[r2SCAN+rVV10] 1T-VS2 (P-3m1): elastic shear modulus = 32 GPa, elastic modulus = 76 GPa
[r2SCAN+rVV10] Na2LiBa4AgTe4F4 (P-4m2, #115): elastic shear modulus = 21 GPa, elastic modulus = 54 GPa